First-principles data

an extra Bi atom in fluorosilicate glass (SiOF) with 7% F, charge +3, mean over cells' lowest sites by r2SCAN (remark: this method missed its lab check; the glass is a bond-switching model) -> distance from Bi to its nearest neighbor 2.33 angstrom
Al (Fm$\bar{3}$m), substitutional Bi (Al site) at the 1/2⟨110⟩ dislocation of edge character, 1/2⟨110⟩(111) slip system, dislocation line along ⟨112⟩, one defect every 9.8 Å along the dislocation by PBEsol -> Bi nearest-neighbour distance at the dislocation core 2.89 angstrom, Löwdin charge on Bi at the dislocation core 0.29 e, distance of the lowest-energy site from the dislocation core centre 1.7 angstrom, excess Voronoi cell volume at its preferred segregation site in the solute-free core 7.5 %
W (Im$\bar{3}$m), Bi_W at the 71° mixed 1/2⟨111⟩ dislocation, 1/2⟨111⟩(110) slip system, dislocation line along ⟨111⟩, one defect every 8.2 Å along the dislocation by PBEsol -> d$_{NN}$(Bi) in the bulk 2.8 angstrom, Löwdin partial charge of Bi in bulk material 0.06 e
Ge (Fd$\bar{3}$m), bismuth replacing germanium at the Shockley partial of 30° character, Burgers vector 1/6⟨112⟩, line along ⟨110⟩, glide plane (111), core structure: glide set, with its core atoms paired along the line, one defect per 16.1 Å of line by r2SCAN -> nearest-neighbor distance of Bi at the dislocation core, charge state +1 2.67 angstrom, Löwdin atomic charge of Bi at the dislocation core (defect charge state +1) 0.32 e, distance r from the core center, most stable site, charge state +1 3.3 angstrom, excess Voronoi volume, in the undecorated dislocation core, of the lowest-energy site for defect charge +1 4.3 %
Si (Fd$\bar{3}$m), bismuth replacing silicon at the Shockley partial of 30° character, Burgers vector 1/6⟨112⟩, line along ⟨110⟩, glide plane (111), core structure: glide set, with its core atoms paired along the line, one defect per 15.4 Å of line by r2SCAN -> distance between bismuth and its closest atom in the bulk, charge +1 2.62 angstrom, net charge on the bismuth atom from Löwdin population analysis, for the bulk defect with total charge +1 0.31 e
Ir (Fm-3m), Bi on Ir's site at the 1/2⟨110⟩ edge dislocation, Burgers vector 1/2⟨110⟩, line along ⟨112⟩, glide plane (111), one defect per 9.4 Å of line by PBEsol -> d$_{NN}$(Bi) in the bulk 2.77 angstrom, Löwdin partial charge of Bi in bulk material 0.10 e
Mo (Im-3m), Bi on Mo's site at the 1/2⟨111⟩ screw dislocation, Burgers vector 1/2⟨111⟩, line along ⟨111⟩, one defect per 8.1 Å of line by PBEsol -> Bi nearest-neighbour distance at the dislocation core 2.74 angstrom, Löwdin charge on Bi at the dislocation core -0.04 e, distance of the lowest-energy site from the dislocation core centre 1.6 angstrom, excess Voronoi cell volume at its preferred segregation site in the solute-free core 3.3 %
an extra Bi atom in amorphous Si3N4, charge 0, mean over cells' lowest sites by r2SCAN (remark: this method missed its lab check; a learned potential made the glass; the guest binds to a flaw of the glass in some cells; charge or spin leaves the guest in some cells) -> distance from Bi to its nearest neighbor 2.33 angstrom